Si: the Si(001) surface with 1 C and 2 H added, and 2 Si removed, structure 2ed4ce by PBEsol -> energy from the start 0.18 eV
HfO2: monoclinic HfO2 with 1 F, 3 O and 1 Si added, and 1 Hf removed, in charge state −1, structure 520d21 by DFT (r2SCAN) -> energy from the start -2.88 eV